{"compound": "TiSi3C4", "space_group": "P3m1", "method": "DFT (LDA)", "a-axis length [Å]": 3.120, "unit-cell parameter c [Å]": 10.25, "crystallographic density D_x [g cm⁻³]": 3.462, "mean nearest-neighbor separation [Å]": 1.892, "shortest C–X distance (X in the first shell) [Å]": 1.855, "longest C–X distance (X = first-shell neighbor) [Å]": 2.059}
{"compound": "In2GaAlSb4", "space_group": "Cm", "method": "DFT-PBEsol", "a-axis length [Å]": 14.87, "lattice parameter b [Å]": 4.482, "unit-cell parameter c [Å]": 7.743, "crystallographic density D_x [g cm⁻³]": 5.316, "mean nearest-neighbor separation [Å]": 2.699, "conventional unit cell angle β [degrees]": 100.1}
{"compound": "Sr2TiNbO6", "space_group": "P4/mmm", "method": "DFT-PBEsol", "a-axis length [Å]": 3.959, "unit-cell parameter c [Å]": 7.923, "crystallographic density D_x [g cm⁻³]": 5.510, "mean nearest-neighbor separation [Å]": 2.124}
{"compound": "K2LiV3F12", "space_group": "R-3m", "method": "PBE+U", "a-axis length [Å]": 7.505, "unit-cell parameter c [Å]": 17.72}
{"compound": "Fe4AsPCl2", "space_group": "P4mm", "system": "spin-paired calculation", "method": "PBE+D3(BJ)", "a-axis length [Å]": 3.600, "unit-cell parameter c [Å]": 19.97, "crystallographic density D_x [g cm⁻³]": 5.134, "mean nearest-neighbor separation [Å]": 2.191}
{"compound": "Ta2Nb3As5", "space_group": "C2/m", "method": "DFT-r2SCAN", "a-axis length [Å]": 12.61, "lattice parameter b [Å]": 3.428, "unit-cell parameter c [Å]": 9.404, "crystallographic density D_x [g cm⁻³]": 8.958, "mean nearest-neighbor separation [Å]": 2.596, "conventional unit cell angle β [degrees]": 112.2}
{"compound": "SrFePt", "space_group": "Imma", "system": "-1.2% strain applied along the [100] axis", "method": "DFT-PBEsol", "a-axis length [Å]": 5.081, "lattice parameter b [Å]": 5.687, "unit-cell parameter c [Å]": 7.680, "crystallographic density D_x [g cm⁻³]": 10.13, "mean nearest-neighbor separation [Å]": 2.770, "shortest Sr–X distance (X in the first shell) [Å]": 3.064}
{"compound": "ReMn5Pt2", "space_group": "P4/mmm", "system": "-1.5% biaxial strain parallel to (001)", "method": "DFT-PBE", "a-axis length [Å]": 3.719, "unit-cell parameter c [Å]": 7.443, "crystallographic density D_x [g cm⁻³]": 13.73, "mean nearest-neighbor separation [Å]": 2.622, "shortest Pt–X distance (X in the first shell) [Å]": 2.620, "longest Pt–X distance (X = first-shell neighbor) [Å]": 2.641}
{"compound": "LaRh3Ga2", "space_group": "P6/mmm", "method": "DFT-PBEsol", "a-axis length [Å]": 5.572, "unit-cell parameter c [Å]": 3.821, "crystallographic density D_x [g cm⁻³]": 9.487, "mean nearest-neighbor separation [Å]": 2.618, "shortest Ga–X distance (X in the first shell) [Å]": 2.498, "longest Ga–X distance (X = first-shell neighbor) [Å]": 2.498}
{"compound": "HfN", "space_group": "P63/mmc", "method": "DFT-PBE", "a-axis length [Å]": 3.150, "unit-cell parameter c [Å]": 5.437, "crystallographic density D_x [g cm⁻³]": 13.68, "mean nearest-neighbor separation [Å]": 2.271, "shortest Hf–X distance (X in the first shell) [Å]": 2.271, "longest Hf–X distance (X = first-shell neighbor) [Å]": 2.271, "experiment": "HfN (Fm-3m): density 14 g/cm³ (theoretical density)"}
{"compound": "Y5Si3C", "space_group": "P63/mcm", "method": "DFT-PBE", "a-axis length [Å]": 8.463, "unit-cell parameter c [Å]": 6.414, "crystallographic density D_x [g cm⁻³]": 4.514, "mean nearest-neighbor separation [Å]": 2.774}
{"compound": "K2TlInO2Se2", "space_group": "Pmm2", "method": "DFT-PBEsol", "a-axis length [Å]": 3.614, "lattice parameter b [Å]": 4.241, "unit-cell parameter c [Å]": 27.46, "crystallographic density D_x [g cm⁻³]": 4.635, "mean nearest-neighbor separation [Å]": 2.385, "shortest Se–X distance (X in the first shell) [Å]": 2.582}
{"compound": "Pb2ZrTiO6", "space_group": "Pmm2", "system": "+0.5% biaxial strain parallel to (010)", "method": "DFT-PBEsol", "a-axis length [Å]": 4.028, "lattice parameter b [Å]": 7.906, "unit-cell parameter c [Å]": 4.286, "crystallographic density D_x [g cm⁻³]": 7.901, "mean nearest-neighbor separation [Å]": 2.034, "shortest Pb–X distance (X in the first shell) [Å]": 2.475}
{"compound": "MoMn3O8", "space_group": "P2/m", "system": "-2% biaxial strain in the (001) plane", "method": "DFT-PBE", "a-axis length [Å]": 4.458, "lattice parameter b [Å]": 2.812, "unit-cell parameter c [Å]": 9.304, "crystallographic density D_x [g cm⁻³]": 5.535, "mean nearest-neighbor separation [Å]": 1.894, "shortest Mn–X distance (X in the first shell) [Å]": 1.855}
{"compound": "La2PbTiO6", "space_group": "R-3", "method": "DFT-PBE", "a-axis length [Å]": 6.129, "unit-cell parameter c [Å]": 14.19, "crystallographic density D_x [g cm⁻³]": 6.786, "mean nearest-neighbor separation [Å]": 2.125, "shortest Pb–X distance (X in the first shell) [Å]": 2.533, "longest Pb–X distance (X = first-shell neighbor) [Å]": 2.533}
{"compound": "TiTa8AlC6", "space_group": "P-6m2", "method": "DFT-PBEsol", "a-axis length [Å]": 3.103, "unit-cell parameter c [Å]": 24.51, "crystallographic density D_x [g cm⁻³]": 12.95, "mean nearest-neighbor separation [Å]": 2.274, "shortest C–X distance (X in the first shell) [Å]": 2.156, "longest C–X distance (X = first-shell neighbor) [Å]": 2.231}